{"compound": "Cu₂GaO₄Sc", "space_group": "No. 164", "method": "MACE-MPA-0 (machine-learned potential)", "average volume per atom [Å³/atom]": 12.4}
{"compound": "C₂SiTi", "space_group": "No. 115", "method": "B3LYP", "calculated lowest direct bandgap [eV]": 2.004}
{"compound": "CaO₆PbTi₂", "space_group": "No. 63", "method": "MACE-MPA-0 (machine-learned potential)", "average volume per atom [Å³/atom]": 12.1}
{"compound": "Mg3MnO4", "space_group": "C2/m", "system": "+1.5% uniaxial strain along [001]", "method": "r2SCAN", "maximum atom-resolved spin moment [μ_B]": 4.174}
{"compound": "HfMo₃N₄", "space_group": "No. 164", "system": "under biaxial strain of -1.5% in the (0001) plane", "method": "r2SCAN", "average volume per atom [Å³/atom]": 10.2}
{"compound": "Bi₂O₆PbSn", "space_group": "No. 155", "system": "external pressure of 6 GPa", "method": "mBJ", "effective mass of electrons [mₑ]": 1.08}
{"compound": "HfO₆Pb₂Zr", "space_group": "No. 99", "system": "under biaxial strain of -0.5% in the (001) plane", "method": "PBE", "average volume per atom [Å³/atom]": 14.7}
{"compound": "Al₂Pt", "space_group": "No. 123", "measured": "Al2Pt (Fm-3m): density 7.963 g/cm³ (X-ray)", "method": "PBEsol", "density [g/cm3]": 7.947, "mean distance to the closest neighbouring atom [Å]": 2.566, "unit cell dimension a [Å]": 4.176, "lattice parameter c [Å]": 2.984, "⟨dNN⟩ (Pt site, 10-fold coordination) [Å]": 2.650}